Simulation summary

Calculations on gaseous Zr(NMe2)4 (name: tetrakis(dimethylamido)zirconium (TDMAZ)) with ωB97X-D3(BJ) yield a Hirshfeld charge on Zr of 0.67 e and a stockholder (Hirshfeld) charge on each dimethylamido ligand of -0.17 e. Calculations on Re at the Mo(110)/β-Si3N4(0001) coincidence interface (1 solute per 1.05 nm², 15:2 surface unit cell match, twist angle 19.5°, Si3N4 strain 3.6% and 1.5%) with RPBE (remark: the same calculation in r2SCAN missed its lab check; an idealized interface, with no sites tried inside the Si3N4; the fracture surfaces are metastable) yield a Δ(2γ_int) per solute atom in the Rice-Wang model, solute on the Mo fracture surface (negative = embrittling) of 0.38 eV.